{"formula": "tetragonal ordered Mg0.5Cd0.5SiP2", "sg": "I-4", "case": "Al at the Si position, site 2d at 0 0.5 0.75, in the growth that favours it most", "xc": "r2SCAN with HSE06 band edges", "remark": "further charges may be stable", "formation energy (E_F = E_g/2) [eV]": 0.57}